First-principles data

Fe2O2(OH)2·H2O (space group P2_1, no. 4) | r2SCAN+U+rVV10 | formation energy -1.4 eV per atom
Rb2PdCr2Te4 (space group Fmmm, no. 69) | r2SCAN+rVV10 | formation energy -0.7 eV per atom
GaTaO2 (space group Cmcm, no. 63) | r2SCAN meta-GGA | formation energy -2.2 eV per atom
CuFeNbO6 (space group P2_1, no. 4) | r2SCAN+U | formation energy -1.8 eV per atom
SrLa3SbSe4 (space group Pnma) | r2SCAN meta-GGA | formation energy -2.1 eV per atom
MgSe (space group I-43d, no. 220) | r2SCAN meta-GGA | formation energy -1.3 eV per atom; vs experimental value: MgSe (phase not stated): formation enthalpy = -272.9 kJ/mol
Sr2Mg3ZnP4 (space group Pm, no. 6) | LAK | formation energy -1.1 eV per atom
Fe4Al2O9 (space group P-3c1, no. 165) | r2SCAN meta-GGA | formation energy -2.2 eV per atom
Ga5As3P2 (space group Imm2, no. 44) | HSE06 hybrid DFT | formation energy -0.5 eV per atom
AgPdNbO4 (space group Pmna, no. 53) | r2SCAN meta-GGA | formation energy -1.6 eV per atom
LiBe4P3 (space group Cm, no. 8) | r2SCAN meta-GGA | formation energy -0.4 eV per atom
AlRuVO5 (space group P2_1/c, no. 14) | r2SCAN meta-GGA | formation energy -2.4 eV per atom